HSE06 run on near-interface H_i at the GaN(0001)/pseudomorphic Al0.25Ga0.75N interface, 2.5 Å into the Al0.25Ga0.75N from interface 1, the Ga face, (0001), of GaN against Al0.25Ga0.75N, bonded to 1 Ga + 1 N at charge +1, bonded to 1 Al + 2 Ga at charge -1 (remark: one site in one model) finished: total spin magnetic moment (q = 0) = 1 μB, IAO atomic charge of H for the defect in charge state 0 = 0.04 e, Hirshfeld spin population of the most spin-polarized atom, H, charge state 0 = 0.35 μB
rev-vdW-DF2 on r2SCAN+rVV10 geometries run on lone O2 molecule on substrate-free graphene with a C6 ring vacancy whose 6 perimeter carbon sites are occupied by oxygen, at the transition state for passing through finished: total magnetic moment = 2 μB
HSE06 run on V_O with added N near the a-SiO2/a-InGaZnO4 interface (model 2), 0.4 Å into the amorphous SiO2 from interface 1 (remark: one site in one model) finished: total spin magnetic moment (q = 0) = 1 μB, closest-neighbor bond length of the N atom, to Si, charge state 0 = 1.75 Å, IAO atomic charge of N for the defect in charge state 0 = -0.70 e, Hirshfeld spin population of the most spin-polarized atom, N, charge state 0 = 0.78 μB
HSE06 run on S adatom defect in free-standing monolayer WS2 (2H phase) (remark: such sites, shapes and spins missed their lab check) finished: total spin magnetisation (q = 0) = 0.0 μB, total spin magnetisation (q = -1) = 1 μB
HSE06 run on free-standing 2H-MoSe2 monolayer with an C interstitial inside the layer (remark: the same atoms are lower as another defect; such sites, shapes and spins missed their lab check) finished: total spin magnetisation (q = +2) = 0.0 μB, nearest-neighbour C–Mo distance in charge state +2 = 1.93 Å, atomic charge of C by Bader partitioning, total charge +2 = -0.85 e, total spin magnetisation (q = +1) = 1 μB, nearest-neighbour C–Mo distance in charge state +1 = 1.98 Å, atomic charge of C by Bader partitioning, total charge +1 = -0.77 e
HSE06 run on interstitial H near the interface of amorphous HfO2 on amorphous SiO2, 2.3 Å into the amorphous SiO2 from interface 2, bonded to 1 O at charge +1, bonded to 1 Si at charge -1 (remark: one site in one model; the H stays a proton, with its electrons on the stack's own atoms) finished: total spin magnetic moment (q = 0) = 1 μB, closest-neighbor bond length of the H atom, to O, charge state 0 = 0.964 Å, IAO atomic charge of H for the defect in charge state 0 = 0.43 e, Hirshfeld spin population of the most spin-polarized atom, Si, charge state 0 = 0.49 μB
HSE06 run on O vacancy near the amorphous HfO2/amorphous In2O3 interface, 5.5 Å into the amorphous HfO2 from interface 2, at a site bonded to 4 Hf (remark: one site in one model) finished: total spin magnetic moment (q = +2) = 0.00 μB, R_min(Hf-Hf) across the vacancy (charge +2) = 3.67 Å
HSE06 run on interstitial H near the interface of SiO2 on Si(001) under 1.5% biaxial compression, 0.5 Å into the amorphous SiO2 from interface 1, bonded to 1 Si at charge +1, bonded to 1 Si at charge -1 (remark: one site in one model) finished: total spin magnetic moment (q = -1) = 0.00 μB, closest-neighbor bond length of the H atom, to Si, charge state -1 = 1.486 Å, IAO atomic charge of H for the defect in charge state -1 = -0.18 e
r²SCAN run on isolated In atom dissolved in a-SiOₓ of composition x = 1.5, charge 0, mean over cells' lowest sites (remark: the glass is a bond-switching model) finished: net spin moment = 1 μB
HSE06 run on an O vacancy near the interface of SiO2 on Si0.75Ge0.25(001) strained to Si, 4.5 Å into the amorphous SiO2 from interface 2, at a site bonded to 2 Si (remark: one site in one model) finished: total spin magnetic moment (q = +2) = 0.00 μB, R_min(Si-Si) across the vacancy (charge +2) = 5.66 Å
r2SCAN+rVV10 run on Re single atom on pristine 1T-phase SnS2 monolayer, free-standing, where it lands finished: net spin moment = 1 μB
HSE06 run on As dangling bond (back-bonded to two Ga and one In) near the Al2O3/In0.5Ga0.5As(110) interface, 1.0 Å into the In0.5Ga0.5As from interface 2, the lower (110) face of In0.5Ga0.5As against Al2O3 (remark: one site in one model) finished: total spin magnetic moment (q = 0) = 1 μB, closest-neighbor bond length of the As atom, to Ga, charge state 0 = 2.443 Å, IAO atomic charge of As for the defect in charge state 0 = -0.08 e, Hirshfeld spin population of the most spin-polarized atom, As, charge state 0 = 0.57 μB
HSE06 run on H_i near the Si3N4/Al0.25Ga0.75N interface, both polar faces of Al0.25Ga0.75N, 5.0 Å into the amorphous Si3N4 from interface 1, the metal face, (0001), of Al0.25Ga0.75N against Si3N4, bonded to 1 N at charge +1, bonded to 1 Si at charge -1 (remark: one site in one model) finished: total spin magnetic moment (q = -1) = 0.00 μB, closest-neighbor bond length of the H atom, to Si, charge state -1 = 1.507 Å, IAO atomic charge of H for the defect in charge state -1 = -0.25 e
HSE06 run on an O vacancy with added NH near the interface of amorphous Al2O3 on amorphous InGaZnO4, 5.1 Å into the amorphous Al2O3 from interface 1 (remark: one site in one model) finished: total spin magnetic moment (q = 0) = 0.00 μB
HSE06 run on O3≡Ge• dangling bond near the GeO2/Ge(001) interface, 3.6 Å into the amorphous GeO2 from interface 2 (remark: one site in one model) finished: total spin magnetic moment (q = 0) = 1 μB, closest-neighbor bond length of the Ge atom, to O, charge state 0 = 1.748 Å, IAO atomic charge of Ge for the defect in charge state 0 = 1.24 e, Hirshfeld spin population of the most spin-polarized atom, Ge, charge state 0 = 0.56 μB
HSE06 run on Pd on Pt's site beside a vacancy of Se in free-standing monolayer 1T-PtSe2 (remark: such sites, shapes and spins missed their lab check) finished: total spin magnetisation (q = +1) = 1 μB, nearest-neighbour Pd–Se distance in charge state +1 = 2.48 Å, atomic charge of Pd by Bader partitioning, total charge +1 = 0.20 e, nearest-neighbour Pd–Se distance in charge state 0 = 2.46 Å, atomic charge of Pd by Bader partitioning, total charge 0 = 0.21 e, total spin magnetisation (q = -1) = 1 μB
HSE06 run on Si dangling bond with two Si and one O back bonds near the interface of Si(001) with a HfO2/SiO2 stack, 0.6 Å into the Si from interface 1, the upper (001) face of Si against SiO2 (remark: one site in one model) finished: total spin magnetic moment (q = -1) = 0.00 μB, closest-neighbor bond length of the Si atom, to O, charge state -1 = 1.739 Å, IAO atomic charge of Si for the defect in charge state -1 = 0.17 e
HSE06 run on V_O–F complex near the a-Al2O3/bixbyite In2O3(001) interface, 2.4 Å into the bixbyite In2O3 from interface 1 (remark: one site in one model) finished: total spin magnetic moment (q = +1) = 0.00 μB, closest-neighbor bond length of the F atom, to In, charge state +1 = 2.228 Å, IAO atomic charge of F for the defect in charge state +1 = -0.50 e
HSE06 run on an O vacancy near the interface of Hf0.5Zr0.5O2/SiO2 on Si(001), 0.4 Å into the amorphous SiO2 from interface 3, the second interface of SiO2 with Hf0.5Zr0.5O2, at a site bonded to 1 Hf + 1 Si + 1 Zr (remark: one site in one model) finished: total spin magnetic moment (q = 0) = 0.00 μB, d_min(Si-Zr) across the vacancy, q = 0 = 2.93 Å
HSE06 run on indium on the aluminum site near the interface of a-Al2O3 on a-InGaZn4O7, 0.9 Å into the amorphous Al2O3 from interface 1, at a site bonded to 4 O (remark: one site in one model) finished: total spin magnetic moment (q = 0) = 0.00 μB, closest-neighbor bond length of the In atom, to O, charge state 0 = 2.007 Å, IAO atomic charge of In for the defect in charge state 0 = 1.27 e
HSE06 run on free-standing hexagonal BN monolayer with one B atom replaced by Zn (remark: such sites, shapes and spins missed their lab check) finished: total spin magnetisation (q = +1) = 2 μB, nearest-neighbour Zn–N distance in charge state +1 = 1.87 Å, atomic charge of Zn by Bader partitioning, total charge +1 = 1.21 e, total spin magnetisation (q = 0) = 1 μB, nearest-neighbour Zn–N distance in charge state 0 = 1.82 Å, atomic charge of Zn by Bader partitioning, total charge 0 = 1.18 e
HSE06 run on an adatom of P on free-standing monolayer 2H-MoS2 (remark: the same atoms are lower as another defect; such sites, shapes and spins missed their lab check) finished: total spin magnetisation (q = +1) = 2 μB, nearest-neighbour P–S distance in charge state +1 = 2.08 Å, z(P) − z(outer atomic plane), charge state q = +1 = 2.04 Å, atomic charge of P by Bader partitioning, total charge +1 = 0.62 e, total spin magnetisation (q = 0) = 1 μB, nearest-neighbour P–S distance in charge state 0 = 2.01 Å
HSE06 run on vacant Si site near the boundary between HfO2 and a Si(001) substrate, 0.3 Å into the Si from interface 1, the upper (001) face of Si against HfO2, at a site bonded to 2 O + 2 Si (remark: one site in one model) finished: total spin magnetic moment (q = 0) = 0.00 μB, d_min(O-Si) across the vacancy, q = 0 = 1.67 Å
HSE06 run on missing O atom with S added, near the boundary of amorphous Al2O3 on amorphous In3GaZn2O8, 0.4 Å into the amorphous In3GaZn2O8 from interface 1 (remark: one site in one model) finished: total spin magnetic moment (q = +2) = 0.00 μB, closest-neighbor bond length of the S atom, to O, charge state +2 = 1.66 Å, IAO atomic charge of S for the defect in charge state +2 = -0.07 e
r²SCAN run on interstitial Ru in 42% H a-SiC:H, charge +2, mean over cells' lowest sites (remark: the glass is a bond-switching model) finished: net spin moment = 0 μB
r2SCAN+rVV10 run on one H atom on free-standing graphene with a six-atom hole (one ring) whose 6 rim atoms are replaced by N, where it lands (remark: the spin state depends on the k-mesh) finished: total magnetic moment = 0.90 μB
rev-vdW-DF2 on r2SCAN+rVV10 geometries run on single He atom on a freestanding h-BN monolayer with one B vacancy, at the transition state for passing through finished: total magnetic moment = 1 μB, size of the largest atomic moment that opposes the main one (in its PAW sphere) = 0.60 μB, size of the largest atomic moment (in its PAW sphere) = 0.62 μB
HSE06 run on near-interface oxygen vacancy at SiO2/4H-SiC(1-100), 0.3 Å into the amorphous SiO2 from interface 2, at a site bonded to 2 Si (remark: one site in one model) finished: total spin magnetic moment (q = +1) = 1 μB, R_min(Si-Si) across the vacancy (charge +1) = 2.98 Å, Hirshfeld spin population of the most spin-polarized atom, Si, charge state +1 = 0.30 μB
HSE06 run on an N vacancy near the interface of Si3N4 on Si(001), 0.1 Å into the Si from interface 1, at a site bonded to 3 Si (remark: one site in one model) finished: total spin magnetic moment (q = 0) = 1 μB, R_min(Si-Si) across the vacancy (charge 0) = 2.81 Å, Hirshfeld spin population of the most spin-polarized atom, Si, charge state 0 = 0.43 μB
HSE06 run on O vacancy with added H near the interface of SiO2 on the polar faces of GaN, 0.7 Å into the amorphous SiO2 from interface 1, the Ga face, (0001), of GaN against SiO2 (remark: one site in one model) finished: total spin magnetic moment (q = 0) = 1 μB, closest-neighbor bond length of the H atom, to Si, charge state 0 = 1.585 Å, IAO atomic charge of H for the defect in charge state 0 = -0.20 e, Hirshfeld spin population of the most spin-polarized atom, Ga, charge state 0 = 0.52 μB
HSE06 run on oxygen vacancy (V_O) in the vicinity of the Al2O3/GaN(0001) interface, 3.1 Å into the amorphous Al2O3 from interface 1, the Ga face, (0001), of GaN against Al2O3, at a site bonded to 3 Al (remark: one site in one model) finished: total spin magnetic moment (q = +1) = 1 μB, R_min(Al-Al) across the vacancy (charge +1) = 3.31 Å, Hirshfeld spin population of the most spin-polarized atom, Al, charge state +1 = 0.38 μB
HSE06 run on Si_Sn defect in a free-standing 1T-SnSe2 monolayer (remark: such sites, shapes and spins missed their lab check) finished: total spin magnetisation (q = +2) = 0.0 μB, nearest-neighbour Si–Se distance in charge state +2 = 2.27 Å, atomic charge of Si by Bader partitioning, total charge +2 = 2.23 e, total spin magnetisation (q = +1) = 1 μB, nearest-neighbour Si–Se distance in charge state +1 = 2.28 Å, atomic charge of Si by Bader partitioning, total charge +1 = 2.24 e